Relaxed structures from a DFT study of an O vacancy holding one H in amorphous InGaZnO4

They can include metastable forms and reference structures, such as a clean host or a free molecule. Learned potentials proposed many of the starting structures, and made any amorphous part.

A periodic cell (Ga24HIn24O95Zn24, charge -1), relaxed in r2SCAN:
168
Lattice="12.9342 0 0 0 12.9342 0 0 0 12.9342" pbc="T T T"
O 1.148 1.397 0.046
O 0.46 11.253 0.051
O 12.076 3.249 0.208
O 11.58 8.548 0.244
In 7.74 8.724 0.226
O 2.025 4.337 0.34
In 10.192 11.82 0.309
O 5.346 11.348 0.417
In 10.214 4.068 0.609
O 8.235 5.226 0.81
Zn 3.873 3.698 0.884
O 0.991 6.92 0.937
O 8.83 2.528 0.963
O 10.857 6.043 0.968
O 2.721 9.532 0.996
Zn 7.112 3.622 1.111
Zn 7.096 11.452 1.245
O 11.01 0.363 1.474
Ga 1.586 10.945 1.496
Zn 2.2 1.292 1.63
Zn 12.173 1.944 1.628
O 4.639 7.494 1.59
In 4.668 9.835 1.702
O 9.053 8.092 1.845
Ga 10.746 8.876 1.845
O 2.757 12.356 1.807
O 6.704 9.533 1.949
Zn 12.467 6.288 2.027
In 2.542 7.62 1.999
Ga 8.844 6.283 2.18
O 10.41 10.639 2.211
O 7.986 12.756 2.187
O 5.659 3.942 2.371
O 3.103 2.779 2.563
In 9.418 1.343 2.704
O 10.777 3.022 2.723
O 0.484 1.002 2.799
O 0.4 10.862 2.897
Zn 11.992 12.28 2.898
O 5.256 0.528 3.042
In 5.258 5.915 2.988
O 11.805 7.924 3.051
O 3.096 5.923 3.241
O 7.231 6.555 3.243
Zn 4.951 2.43 3.349
O 0.054 4.962 3.302
Ga 3.758 12.441 3.335
Zn 7.375 8.607 3.518
In 1.927 4.173 3.589
O 4.302 10.692 3.638
O 9.72 5.753 3.736
O 2.275 8.775 3.668
Ga 6.918 12.904 3.763
O 10.46 12.915 4.123
O 7.801 1.541 4.166
In 0.289 9.198 4.193
In 11.322 4.227 4.345
In 9.626 10.915 4.307
O 7.475 11.236 4.435
Ga 1.011 1.104 4.531
O 2.807 0.428 4.663
O 8.965 8.821 4.677
In 10.629 7.493 4.819
Zn 7.893 5.543 4.882
O 1.025 2.866 4.994
Ga 3.355 9.697 4.994
O 11.412 9.78 4.987
Zn 2.377 6.735 5.073
O 6.203 8.855 5.149
O 5.421 5.954 5.182
O 5.09 2.764 5.319
O 0.588 7.399 5.31
H 1.987 10.605 5.369
O 12.906 0.113 5.649
O 2.802 4.801 5.711
O 5.937 12.833 5.722
Ga 6.22 10.81 5.798
O 11.014 2.793 5.883
O 8.045 3.908 5.887
O 3.53 8.041 5.861
Ga 4.62 4.481 5.963
O 11.162 5.696 5.954
In 7.111 1.995 6.067
In 10.851 0.604 6.174
Ga 5.262 7.612 6.151
In 4.153 0.884 6.262
Zn 7.954 8.538 6.366
O 4.424 10.533 6.365
O 10.012 11.486 6.415
Zn 1.146 11.754 6.378
O 7.984 6.615 6.493
Ga 9.575 3.455 6.837
In 1.468 3.511 6.913
Ga 11.184 9.964 6.885
O 10.868 8.06 6.959
O 8.953 1.657 7.116
In 12.717 6.743 7.072
O 0.056 10.383 7.156
O 7.272 10.14 7.268
O 2.735 12.504 7.403
O 3.274 2.437 7.54
Zn 9.738 6.5 7.583
O 5.394 4.578 7.654
O 5.83 1.589 7.877
Zn 8.773 11.231 7.905
O 0.635 1.936 8.039
O 0.655 5.057 7.965
O 5.673 7.663 7.975
Ga 3.646 10.984 8.008
O 9.626 4.624 8.285
In 6.994 6.005 8.389
O 11.041 0.452 8.46
Ga 4.819 3.032 8.455
O 0.567 7.952 8.534
Zn 2.15 0.989 8.651
O 10.336 10.223 8.688
Ga 0.721 9.77 8.833
O 8.542 7.382 8.893
O 5.176 11.309 8.933
Zn 6.115 0.047 8.99
Zn 9.213 1.156 9.011
O 2.583 9.887 9.001
In 6.151 9.385 9.116
O 8.024 12.56 9.077
Ga 12.255 1.648 9.28
In 11.829 11.554 9.658
O 11.732 3.306 9.836
Zn 0.413 4.431 9.758
Ga 10.016 4.011 10.024
In 9.606 8.706 10.042
O 4.547 3.186 10.215
O 7.814 9.842 10.236
O 2.927 0.689 10.331
O 8.978 2.535 10.279
O 7.04 5.164 10.259
Zn 0.172 7.328 10.257
O 12.806 0.347 10.473
O 11.245 7.508 10.553
O 1.544 3.15 10.767
O 4.955 9.513 10.964
In 7.967 11.725 11.037
Ga 3.167 2.34 11.083
O 5.988 12.7 11.099
O 0.515 5.729 11.196
O 0.833 8.975 11.159
In 2.877 9.2 11.18
Zn 5.894 4.091 11.31
O 9.942 5.06 11.54
O 11.03 10.767 11.537
Ga 4.801 11.305 11.559
Zn 7.998 6.037 11.694
O 2.978 11.264 11.671
In 1.471 12.715 11.678
O 9.245 0.145 11.845
O 9.084 7.708 11.933
O 3.182 7.17 11.997
Zn 8.518 1.898 12.05
Ga 10.753 6.903 12.226
Ga 12.493 9.804 12.194
Zn 5.502 1.164 12.333
O 6.493 7.353 12.273
O 6.693 2.63 12.368
Ga 0.799 3.155 12.46
Ga 1.764 5.99 12.475
Ga 4.864 6.781 12.726
O 3.857 1.989 12.772
O 4.923 4.967 12.791
O 8.358 10.695 12.878

A periodic cell (Ga24HIn24O95Zn24, charge -1), relaxed in HSE06:
168
Lattice="12.9342 0 0 0 12.9342 0 0 0 12.9342" pbc="T T T"
O 1.173 1.402 0.037
O 0.491 11.256 0.07
O 12.076 3.243 0.221
In 7.752 8.709 0.245
O 2.019 4.35 0.312
O 11.575 8.574 0.255
In 10.185 11.815 0.307
O 5.353 11.313 0.431
In 10.216 4.083 0.577
O 8.251 5.229 0.819
Zn 3.851 3.704 0.87
O 10.888 6.035 0.939
O 8.85 2.544 0.953
O 1.019 6.909 0.95
Zn 7.118 3.631 1.1
O 2.735 9.543 1.063
Zn 7.115 11.428 1.252
O 10.99 0.349 1.481
Ga 1.592 10.948 1.527
O 4.63 7.482 1.605
Zn 2.17 1.298 1.655
Zn 12.133 1.951 1.653
In 4.68 9.824 1.72
O 9.062 8.069 1.838
O 2.744 12.37 1.836
Ga 10.745 8.874 1.859
Zn 12.479 6.28 2.026
In 2.543 7.628 2.018
O 6.708 9.515 1.957
Ga 8.819 6.275 2.201
O 10.382 10.632 2.213
O 7.95 12.78 2.181
O 5.659 3.949 2.369
O 3.081 2.801 2.566
In 9.403 1.34 2.699
O 10.753 3.01 2.745
O 0.465 1.015 2.813
O 0.388 10.851 2.911
Zn 11.98 12.277 2.906
In 5.245 5.905 2.993
O 5.245 0.535 3.073
O 11.801 7.917 3.057
Zn 4.932 2.443 3.348
O 0.043 4.939 3.305
O 3.091 5.923 3.25
O 7.214 6.542 3.254
Ga 3.756 12.44 3.35
Zn 7.364 8.589 3.53
In 1.921 4.187 3.61
O 4.292 10.688 3.633
O 9.707 5.753 3.744
O 2.257 8.754 3.695
Ga 6.912 12.916 3.767
O 10.44 12.902 4.13
O 7.803 1.539 4.175
In 0.279 9.193 4.209
In 11.306 4.227 4.343
In 9.619 10.91 4.318
O 7.473 11.253 4.444
Ga 1.008 1.117 4.537
O 2.804 0.435 4.669
O 8.963 8.813 4.67
In 10.627 7.493 4.817
Zn 7.896 5.533 4.9
O 1.055 2.869 5.01
Ga 3.352 9.698 4.99
O 11.392 9.761 4.973
Zn 2.379 6.751 5.085
O 5.401 5.963 5.183
O 6.204 8.857 5.158
O 5.09 2.776 5.322
O 0.579 7.394 5.316
H 1.996 10.626 5.338
O 12.898 0.133 5.65
O 2.8 4.807 5.721
O 5.93 12.844 5.739
Ga 6.224 10.819 5.803
O 11.006 2.786 5.866
O 8.048 3.893 5.901
O 11.157 5.702 5.939
O 3.533 8.054 5.872
Ga 4.614 4.489 5.968
In 7.114 1.992 6.068
In 10.846 0.598 6.167
In 4.154 0.899 6.249
Ga 5.259 7.619 6.153
O 4.426 10.537 6.348
Zn 7.951 8.534 6.354
O 10.025 11.474 6.419
Zn 1.139 11.77 6.368
O 7.957 6.61 6.51
Ga 9.578 3.431 6.837
In 1.48 3.511 6.923
O 10.857 8.05 6.949
Ga 11.187 9.95 6.876
O 8.96 1.636 7.103
In 12.712 6.736 7.064
O 0.074 10.34 7.077
O 7.281 10.142 7.258
O 2.74 12.507 7.391
O 3.29 2.434 7.529
Zn 9.727 6.464 7.566
O 5.38 4.593 7.658
O 5.853 1.606 7.879
O 0.645 5.051 7.947
Zn 8.788 11.216 7.918
O 5.676 7.691 7.977
Ga 3.648 10.989 7.983
O 0.659 1.948 8.053
O 9.673 4.589 8.279
Ga 4.829 3.036 8.447
In 6.964 6.031 8.402
O 11.062 0.448 8.458
O 0.546 7.951 8.523
Zn 2.167 0.981 8.651
O 10.349 10.204 8.689
Ga 0.714 9.771 8.768
O 8.56 7.332 8.903
O 5.184 11.318 8.885
Zn 6.132 0.045 8.978
Zn 9.229 1.139 9.001
O 2.579 9.885 8.961
In 6.148 9.417 9.099
O 8.034 12.551 9.09
Ga 12.277 1.635 9.284
In 11.857 11.53 9.659
Zn 0.426 4.431 9.752
O 11.754 3.287 9.854
Ga 10.04 3.992 10.022
In 9.597 8.684 10.016
O 4.536 3.178 10.201
O 7.828 9.848 10.193
O 2.919 0.689 10.343
O 9.009 2.515 10.275
O 7 5.19 10.256
Zn 0.163 7.368 10.265
O 12.837 0.32 10.456
O 11.239 7.531 10.573
O 1.539 3.147 10.774
O 4.949 9.531 10.923
In 7.956 11.708 11.038
Ga 3.156 2.342 11.081
In 2.879 9.207 11.107
O 5.981 12.675 11.107
O 0.563 5.756 11.156
O 0.85 8.975 11.196
Zn 5.861 4.102 11.306
O 9.93 5.054 11.525
O 11.077 10.809 11.557
Ga 4.796 11.293 11.59
Zn 8.002 6.049 11.667
O 2.976 11.25 11.661
In 1.48 12.713 11.691
O 9.2 0.122 11.877
O 9.077 7.719 11.925
Zn 8.527 1.901 12.046
O 3.194 7.198 11.987
Ga 10.746 6.937 12.241
Ga 12.515 9.818 12.214
Zn 5.517 1.188 12.296
O 6.491 7.37 12.298
O 6.705 2.648 12.353
Ga 0.796 3.155 12.464
Ga 1.777 6.01 12.46
Ga 4.861 6.795 12.732
O 3.875 2.007 12.753
O 4.911 4.985 12.792
O 8.357 10.671 12.868

A periodic cell (Ga24HIn24O95Zn24, charge +1), relaxed in r2SCAN:
168
Lattice="12.9342 0 0 0 12.9342 0 0 0 12.9342" pbc="T T T"
O 1.007 1.434 0.025
O 11.996 3.239 0.138
O 11.518 8.543 0.092
In 7.684 8.706 0.136
O 0.357 11.3 0.094
In 10.116 11.82 0.198
O 1.919 4.412 0.292
O 5.332 12.058 0.531
In 10.194 4.101 0.634
O 8.221 5.234 0.785
O 8.804 2.547 0.898
Zn 3.797 3.795 0.871
O 10.885 6.084 0.854
O 0.951 7.041 0.996
O 2.604 9.568 1.004
Zn 7.065 3.616 1.062
Zn 7.12 11.461 1.244
In 4.7 9.892 1.286
O 10.933 0.328 1.392
Zn 12.146 1.876 1.512
O 4.629 7.504 1.536
Ga 1.526 11.017 1.507
Zn 2.162 1.394 1.563
Ga 10.723 8.836 1.745
O 2.687 12.445 1.667
O 9.006 8.114 1.781
O 6.689 9.59 1.836
Zn 12.425 6.31 2.01
In 2.563 7.676 2.03
O 7.935 12.841 2.144
Ga 8.76 6.324 2.167
O 10.418 10.608 2.19
O 5.639 3.982 2.333
O 3.028 2.865 2.546
In 9.391 1.366 2.649
O 0.401 0.901 2.727
O 10.754 3.016 2.671
Zn 11.906 12.228 2.836
In 5.214 5.944 2.944
O 0.434 10.845 2.974
O 5.24 0.645 3.062
O 11.759 7.974 3.052
O 3.023 5.966 3.229
O 7.184 6.604 3.216
O 4.38 10.768 3.206
Ga 3.763 12.496 3.152
Zn 4.876 2.526 3.317
O 12.928 4.974 3.272
Zn 7.269 8.653 3.527
In 1.849 4.202 3.631
Ga 6.91 0.06 3.72
O 9.657 5.788 3.719
O 2.523 8.75 3.892
O 10.365 12.875 4.069
O 7.825 1.595 4.198
In 0.329 9.167 4.167
In 11.263 4.242 4.284
In 9.611 10.869 4.347
O 7.406 11.258 4.389
O 2.78 0.363 4.549
Ga 0.96 0.97 4.452
Ga 4.05 9.539 4.562
O 5.642 8.608 4.737
Zn 7.892 5.581 4.843
O 8.882 8.81 4.826
O 0.987 2.742 4.936
In 10.626 7.53 4.88
O 5.164 5.826 5.054
Zn 2.52 6.792 5.064
O 11.494 9.732 5.162
O 5.003 2.762 5.3
O 0.697 7.436 5.258
O 12.741 0.091 5.575
O 2.615 4.767 5.716
O 5.962 0.045 5.751
O 11.226 5.742 5.848
O 10.97 2.855 5.873
Ga 6.263 11.11 5.863
O 8.012 4.048 6.009
Ga 4.433 4.433 5.966
O 4.4 10.707 5.966
In 10.695 0.665 6.087
In 7.061 2.102 6.077
Ga 5.472 7.359 6.148
In 4.065 0.962 6.152
O 7.333 6.742 6.292
O 3.561 7.768 6.427
O 9.953 11.49 6.418
Zn 8.152 8.457 6.71
In 1.302 3.363 6.871
Ga 9.582 3.563 6.867
In 12.857 6.615 6.952
Ga 11.244 10.016 7.033
O 8.903 1.761 7.114
O 11.151 8.046 7.161
O 7.128 10.103 7.163
Zn 0.641 12.449 7.163
O 2.664 12.648 7.348
O 3.188 2.495 7.535
O 5.304 4.594 7.609
H 2.327 9.948 7.615
Ga 3.498 11.018 7.587
Zn 8.609 11.262 7.798
O 5.731 1.622 7.873
O 0.433 4.849 7.944
O 12.604 10.966 7.909
O 0.599 1.611 7.962
O 5.665 7.574 8.037
Ga 2.848 8.154 8.076
O 9.747 4.723 8.346
In 7.022 5.95 8.327
Zn 10.286 6.624 8.296
O 1.169 7.575 8.382
O 10.884 0.541 8.475
Ga 4.755 3.074 8.462
O 8.575 7.549 8.496
O 10.091 10.238 8.72
O 4.932 11.254 8.681
Zn 2.301 1.102 8.751
Zn 5.883 0.028 8.96
Zn 9.013 1.171 8.994
O 7.848 12.545 8.985
In 5.801 9.347 9.083
Ga 12.225 1.601 9.277
O 3.727 8.793 9.532
In 11.453 11.665 9.566
Zn 0.361 4.54 9.834
O 11.762 3.24 9.892
Zn 0.155 7.622 10.033
In 9.367 8.772 10.035
Ga 10.034 3.94 10.052
O 11.127 7.405 10.15
O 4.489 3.277 10.215
O 7.109 5.119 10.202
O 7.467 9.767 10.23
O 12.81 0.152 10.312
O 8.902 2.55 10.282
O 2.901 0.764 10.455
O 1.529 3.21 10.747
O 5.831 12.693 10.95
In 7.736 11.714 10.96
O 0.793 9.129 11.054
Ga 3.184 2.425 11.171
O 0.353 5.977 11.154
Zn 5.949 4.001 11.275
O 11.028 10.759 11.424
O 9.96 5.081 11.493
In 2.856 9.165 11.462
O 2.844 11.29 11.533
O 9.162 0.084 11.675
Zn 7.978 5.968 11.727
In 1.382 12.753 11.697
O 9.097 7.699 11.819
Ga 4.63 11.55 11.761
Zn 8.432 1.833 12.037
Ga 10.802 6.836 12.022
O 3.118 7.133 12.094
O 4.907 9.712 12.084
O 6.491 7.279 12.205
Ga 12.488 9.847 12.17
O 6.586 2.493 12.402
Ga 0.73 3.201 12.421
Ga 1.602 6.08 12.487
O 4.952 4.925 12.741
Ga 4.847 6.735 12.701
Zn 5.447 1.018 12.845
O 8.3 10.692 12.779
O 3.764 2.03 12.877

A periodic cell (Ga24HIn24O95Zn24, charge +1), relaxed in HSE06:
168
Lattice="12.9342 0 0 0 12.9342 0 0 0 12.9342" pbc="T T T"
O 1.019 1.433 0.016
O 11.99 3.224 0.138
O 11.505 8.57 0.101
O 0.387 11.3 0.103
In 7.705 8.701 0.16
In 10.102 11.827 0.19
O 1.908 4.417 0.27
O 5.334 12.067 0.528
In 10.201 4.109 0.624
O 8.24 5.235 0.797
O 10.926 6.071 0.814
O 8.817 2.558 0.896
Zn 3.774 3.795 0.855
O 0.979 7.033 0.996
O 2.619 9.569 1.028
Zn 7.071 3.622 1.06
Zn 7.12 11.465 1.232
In 4.707 9.886 1.284
O 10.915 0.31 1.398
Zn 12.119 1.869 1.52
Ga 1.538 11.012 1.521
Zn 2.138 1.389 1.577
O 4.624 7.494 1.552
O 2.682 12.448 1.694
O 9.014 8.089 1.779
Ga 10.721 8.836 1.758
O 6.69 9.59 1.836
Zn 12.442 6.305 1.999
In 2.571 7.678 2.038
O 7.928 12.85 2.142
Ga 8.729 6.315 2.193
O 10.398 10.596 2.22
O 5.643 3.985 2.339
O 3.014 2.873 2.545
In 9.384 1.366 2.647
O 0.386 0.901 2.735
O 10.739 3.011 2.677
Zn 11.892 12.213 2.838
In 5.2 5.931 2.947
O 0.431 10.825 2.975
O 5.239 0.641 3.104
O 11.757 7.965 3.054
O 3.015 5.962 3.227
O 7.163 6.596 3.229
O 4.382 10.764 3.194
Ga 3.768 12.492 3.161
Zn 4.867 2.53 3.318
O 12.924 4.951 3.263
Zn 7.251 8.641 3.535
In 1.845 4.202 3.639
Ga 6.92 0.065 3.716
O 9.639 5.783 3.731
O 2.526 8.751 3.891
O 10.347 12.865 4.079
O 7.825 1.588 4.209
In 0.323 9.156 4.166
In 11.253 4.248 4.275
In 9.606 10.864 4.365
O 7.405 11.284 4.413
O 2.775 0.361 4.548
Ga 0.954 0.973 4.453
Ga 4.054 9.542 4.545
O 5.63 8.601 4.741
O 8.883 8.803 4.827
O 1.013 2.736 4.945
Zn 7.881 5.567 4.866
In 10.627 7.534 4.875
O 5.143 5.829 5.05
Zn 2.527 6.79 5.065
O 11.497 9.706 5.169
O 5.004 2.765 5.306
O 0.71 7.447 5.261
O 12.732 0.107 5.578
O 2.617 4.755 5.707
O 5.942 0.055 5.804
O 10.956 2.858 5.846
O 11.249 5.762 5.816
O 4.401 10.704 5.948
Ga 6.256 11.129 5.877
O 8.009 4.024 6.022
Ga 4.431 4.432 5.966
In 10.691 0.665 6.073
In 4.055 0.973 6.132
In 7.066 2.087 6.087
Ga 5.451 7.356 6.148
O 7.302 6.728 6.309
O 3.555 7.752 6.445
O 9.968 11.471 6.424
Zn 8.123 8.447 6.702
In 1.319 3.36 6.87
Ga 9.583 3.545 6.867
In 12.863 6.622 6.939
Ga 11.249 10 7.039
O 8.925 1.737 7.098
O 11.155 8.032 7.172
O 7.134 10.112 7.153
Zn 0.635 12.444 7.155
O 2.663 12.647 7.329
O 3.208 2.483 7.523
O 5.277 4.618 7.613
H 2.323 9.958 7.597
Ga 3.5 11.026 7.562
Zn 8.624 11.247 7.811
O 5.784 1.662 7.898
O 0.458 4.857 7.916
O 12.605 10.956 7.907
O 0.61 1.622 7.962
O 5.664 7.611 8.035
Ga 2.834 8.164 8.079
O 9.793 4.697 8.338
In 6.974 5.981 8.348
Zn 10.278 6.609 8.296
O 1.155 7.59 8.372
O 10.903 0.53 8.486
Ga 4.765 3.083 8.456
O 8.568 7.53 8.49
O 4.94 11.265 8.641
Zn 2.311 1.089 8.737
O 10.105 10.227 8.744
Zn 5.904 0.035 8.95
Zn 9.03 1.163 8.988
O 7.863 12.538 8.993
In 5.791 9.376 9.069
Ga 12.243 1.595 9.279
O 3.719 8.818 9.522
In 11.473 11.658 9.563
Zn 0.391 4.538 9.811
O 11.785 3.233 9.892
Ga 10.062 3.932 10.049
Zn 0.154 7.637 10.038
In 9.345 8.752 10.015
O 4.467 3.282 10.201
O 7.076 5.145 10.203
O 11.12 7.408 10.163
O 7.463 9.776 10.199
O 12.837 0.138 10.294
O 8.934 2.543 10.275
O 2.892 0.763 10.45
O 1.522 3.2 10.749
O 5.829 12.669 10.944
In 7.729 11.704 10.957
O 0.406 5.984 11.117
O 0.794 9.135 11.074
Ga 3.172 2.421 11.159
Zn 5.912 4.012 11.274
O 11.063 10.814 11.444
O 9.948 5.08 11.482
In 2.856 9.175 11.453
O 2.845 11.294 11.536
O 9.117 0.075 11.703
Zn 7.975 5.976 11.725
In 1.384 12.753 11.696
O 9.089 7.713 11.809
Ga 4.626 11.549 11.775
Zn 8.435 1.85 12.03
Ga 10.784 6.846 12.018
O 3.131 7.152 12.09
O 4.892 9.715 12.095
O 6.5 7.288 12.247
Ga 12.493 9.862 12.187
O 6.591 2.512 12.394
Ga 0.723 3.196 12.419
Ga 1.619 6.089 12.472
O 4.941 4.942 12.75
Ga 4.849 6.748 12.712
Zn 5.448 1.03 12.808
O 8.301 10.681 12.774
O 3.77 2.04 12.856
